Calculated properties

compound, space group, method, theoretical absorption onset relative to the band gap [eV], optical birefringence at 589 nm, refractive index at a wavelength of 589 nm
TaW2TcS8, Cmcm, "an independent-particle absorption spectrum (r2SCAN, shifted to HSE06's gap)", 0.89, 1.233, 4.04